Calculated properties

V₂Sn₂S₃Se₅, free-standing 2D crystal | r²SCAN | vacuum work function: 5.9 eV
Pt₂Cu (Pnma), (001) surface, slab thickness = 4.1 Å | r²SCAN | avg. NN distance r_NN: 2.575 Å | vertical distance between the film's topmost and bottommost nuclei: 2.626 Å | minimum interatomic distance: 2.535 Å
Bi₄SeS₂Te₃ (Pm) | r²SCAN+D3(BJ) | conduction-band effective mass: 0.19 m_0
CrPd₄ (I4/m), (110) surface, slab thickness = 4.3 Å | PBEsol (remark: not the ground state) | total magnetic moment per atom: 0.7 Bohr magnetons per atom
K₄Y₂Sb₂Se₇I (Cm), closely spaced dopants | PBEsol (remark: doubtful) | pair interaction energy (negative = attractive): -0.070 eV
Cd₂HgO₃ (Imm2) | r²SCAN | length of lattice vector a: 3.618 Å | lattice constant b: 10.88 Å | cell parameter along the c axis: 5.112 Å | volumetric mass density: 7.813 g/cm^3 | avg. NN distance r_NN: 2.202 Å | minimum interatomic distance: 2.188 Å
SrCa₃Pt₈ (Cm), substitutional Ba impurity at the Ca site (next to 1 Ca, 12 Pt and 3 Sr), site fraction 1/9 | r²SCAN | length of lattice vector a: 9.458 Å | lattice constant b: 5.460 Å | cell parameter along the c axis: 9.467 Å | ⟨d_NN⟩ (dopant site, 16-fold coordination): 3.302 Å | relative change in volume per atom: 1.152 %
nickel tantalate (P4₂/mnm), substitutional P impurity at the Ni site, site fraction 1/4 | r²SCAN | calculated largest energy gap near the Fermi level: 1.190 eV | calculated energy of the lowest unoccupied state relative to the highest occupied state: 0.000 eV